Calculated properties

formula & symmetry & system & method & result \\
\hline
NbMn3AgO6 & R-3c, no. 167 & - & PBE+U & lattice parameter a 9.223 Å; c 11.53 Å \\
SnSSe & - & atomically thin sheet, uniaxial strain of +1.5% in the sheet plane, transverse to the shortest primitive vector & rev-vdW-DF2 & ionization potential 6.32 eV \\
cubic CeO2 & - & [111] axis strained uniaxially by +4.5% & DFT (PBE) & E(ε) − E(0) 9.895 meV atom⁻¹; stress along the uniaxial loading direction (positive for tension) 5.174 GPa \\
VPtTe4 & C2/m & - & vdW-DF2 & density of states N(E) averaged over approximately EF ± 0.2 eV 0.543 states/eV per atom; DOS spin polarization near EF 47.69 %; highest spin moment of any atom 1.660 μ_B \\